Simulation summary

## MgCN$_{2}$ in P6$_{3}$/mmc, #194
PET-OMat-S (machine-learned potential) results
energy of formation: -0.7 eV/atom
experiment: MgCN2 (R-3m): formation enthalpy -60.3 kcal/mol (298 K)

## wurtzite-derived Mg$_{2}$PN$_{3}$, biaxial ε$_{∥}$ = +2%, (100) plane
r2SCAN results
longest distance from N to its first shell of neighbours: 1.707 Å
strain normal to the (100) plane: -1.237 %

## Co2IrSi3 in P4/mmm
r2SCAN results
energy of formation: -0.3 eV/atom

## Cd$_{3}$ZnS$_{3}$Te in P3m1, #156, biaxial ε$_{∥}$ = +3%, (0001) plane
PBEsol results
remark: without LO-TO splitting
top optical phonon: 309 cm-1